Task: estimate the r2SCAN+rVV10 result for BaSrIr2Si2 [P4mm].
Answer: vertical distance between the top and bottom atoms of a layer 5.44 angstrom, layer strain upon isolation from the bulk 0.0 %, layer-to-layer distance in the crystal 9.26 angstrom and minimum interlayer atom–atom distance 4.69 angstrom